Simulation summary

r2SCAN-L predicts that molybdenum trisulphide (No. 74) ((001) plane strained biaxially by +2%, remaining dimensions unchanged) has a density of states within about 0.2 eV of the Fermi level of 0.693 states/eV per atom.
GGA-PBEsol gives ordered LuW0.5Mo0.5 (No. 99) a density of states within about 0.2 eV of the Fermi level of 0.813 states/eV per atom, a mean Fermi velocity of 3.603 10⁵ m/s, a shear modulus (Hill average) of 54.52 GPa, a Young's modulus (Hill average) of 137.0 GPa, an elastic constant C11 of 233.2 GPa and an elastic constant C12 of 47.35 GPa.
LAK predicts that Ag2HgPbS2TeSe (No. 1) has a density of states within about 0.2 eV of the Fermi level of 0.128 states/eV per atom.
DFT-LDA gives Sc2NiSb (No. 38) (lattice parameters set to Sc2NiAs values) a density of states within about 0.2 eV of the Fermi level of 0.623 states/eV per atom and a mean Fermi velocity of 2.877 10⁵ m/s.
r2SCAN meta-GGA gives WReS4 (No. 187) a density of states within about 0.2 eV of the Fermi level of 0.576 states/eV per atom.
DFT-LDA gives ordered NbAs0.25P0.75 (No. 25) (biaxial ε_∥ = -4.5%, (001) plane) a density of states within about 0.2 eV of the Fermi level of 0.245 states/eV per atom.
r2SCAN+D3(BJ) predicts that LiSe8 (C2/m) has a density of states within about 0.2 eV of the Fermi level of 0.275 states/eV per atom.
GGA-PBEsol predicts that hcp Al (P63/mmc) (+2.4% shear strain between [1-100] and [0001]) has a density of states within about 0.2 eV of the Fermi level of 0.413 states/eV per atom, a mean Fermi velocity of 14.74 10⁵ m/s, an energy relative to the unstrained cell of 1.217 meV/atom and a shear stress of 0.655 GPa.
optB88-vdW predicts that Ir5RhSi4 (No. 12) (biaxial ε_∥ = +2.4%, (001) plane) has a density of states within about 0.2 eV of the Fermi level of 0.236 states/eV per atom.
DFT-LDA gives Pt7In (No. 225) (remark: doubtful) a density of states within about 0.2 eV of the Fermi level of 1.082 states/eV per atom.
r2SCAN+SOC gives TiRh4Al3 (No. 123) a density of states within about 0.2 eV of the Fermi level of 0.488 states/eV per atom.
HSE06 hybrid DFT predicts that CaFe2Al3 (No. 123) ([110], [001] shear strain component = +2.25%) has a density of states within about 0.2 eV of the Fermi level of 0.241 states/eV per atom, a spin polarisation near the Fermi level of 0.62 %, a largest spin moment on one atom of 2.771 μB, an energy relative to the unstrained cell of 1.325 meV/atom and a shear stress of 1.152 GPa.
rev-vdW-DF2+SOC predicts that NbAl2Mn3 (No. 123) (lattice parameters set to HfAl2Mn3 values) has a density of states within about 0.2 eV of the Fermi level of 1.107 states/eV per atom and a largest orbital moment on one atom, in size of 0.031 μB.
GGA-PBEsol predicts that Ti2RhC (No. 194) (lattice parameters set to V2RhC values) has a density of states within about 0.2 eV of the Fermi level of 0.456 states/eV per atom.
HSE06 hybrid DFT gives Ti2CuAl (No. 47) a density of states within about 0.2 eV of the Fermi level of 0.618 states/eV per atom and a mean Fermi velocity of 4.296 10⁵ m/s.
WC gives LaCuZn2 (No. 160) a density of states within about 0.2 eV of the Fermi level of 0.748 states/eV per atom and a mean Fermi velocity of 3.966 10⁵ m/s.
SOGGA11 gives LaAg2Si2 (No. 139) a density of states within about 0.2 eV of the Fermi level of 0.269 states/eV per atom.
revTPSS gives HfCu4Al (No. 216) a density of states within about 0.2 eV of the Fermi level of 0.468 states/eV per atom.
OFR2 predicts that PdPtF6 (No. 148) (uniaxial strain ∥ [0001]: +1%, transverse dimensions constant) has a density of states within about 0.2 eV of the Fermi level of 1.063 states/eV per atom.
r2SCAN+rVV10 gives palladium diselenide (No. 164) (lattice parameters set to PdTe2 values) a density of states within about 0.2 eV of the Fermi level of 0.466 states/eV per atom and a mean Fermi velocity of 3.787 10⁵ m/s.
rev-vdW-DF2 predicts that SrHgIn2Ge (No. 107) (remark: doubtful) has a density of states within about 0.2 eV of the Fermi level of 0.328 states/eV per atom.
GGA-PBEsol predicts that IrPdO4 (No. 65) has a density of states within about 0.2 eV of the Fermi level of 0.674 states/eV per atom, a spin polarisation near the Fermi level of 6.40 % and a largest spin moment on one atom of 0.246 μB.
MS-B86bl gives Cd4RhCu (I422) a density of states within about 0.2 eV of the Fermi level of 0.223 states/eV per atom.
DFT-LDA gives SrHfPd2 (No. 123) a density of states within about 0.2 eV of the Fermi level of 0.575 states/eV per atom and a mean Fermi velocity of 4.598 10⁵ m/s.
vdW-DF-cx gives TiHf2Ga (No. 123) (lattice parameters set to TiNb2Ga values) a density of states within about 0.2 eV of the Fermi level of 1.056 states/eV per atom.
r2SCAN meta-GGA predicts that NbFeNiSi2 (No. 119) (lattice parameters set to ZrFeNiSi2 values) has a density of states within about 0.2 eV of the Fermi level of 0.569 states/eV per atom.
HSE06 hybrid DFT predicts that C54 titanium disilicide (No. 70) has a density of states within about 0.2 eV of the Fermi level of 0.278 states/eV per atom.
HSE06 hybrid DFT predicts that SrPdNiZn (R3m) has a density of states within about 0.2 eV of the Fermi level of 0.404 states/eV per atom and a mean Fermi velocity of 6.442 10⁵ m/s.
GGA-PBEsol gives Ag2CuIn (No. 139) a density of states within about 0.2 eV of the Fermi level of 0.299 states/eV per atom, an elastic constant C11 of 119.1 GPa, an elastic constant C12 of 120.4 GPa, an elastic constant C13 of 101.7 GPa, an elastic constant C33 of 130.7 GPa and an elastic constant C44 of 45.38 GPa.
DFT-LDA gives ZrTi2S2Se4 (No. 156) a density of states within about 0.2 eV of the Fermi level of 0.247 states/eV per atom.
r2SCAN+SOC gives TiMoPt2Al4 (No. 47) a density of states within about 0.2 eV of the Fermi level of 0.662 states/eV per atom.
r2SCAN meta-GGA gives BaAu2Ga2 (No. 139) (+1.5% strain applied along the [001] axis) a density of states within about 0.2 eV of the Fermi level of 0.530 states/eV per atom, an energy relative to the unstrained cell of 0.691 meV/atom and a uniaxial stress, positive in tension of 0.586 GPa.